Q: What does PW91 give for γ′-TiCo3 (at 16 GPa)?
A: The calculated bandgap energy is 0.00 eV.